{"compound": "TaMo7", "space_group": "P4/mmm, No. 123", "system": "neutral C in an interstitial position (C_i), Ta-rich environment, 32 atoms per supercell", "method": "BEEF-vdW", "remark": "doubtful: it includes the strain energy of another functional's geometry", "formation enthalpy [eV]": 1.43}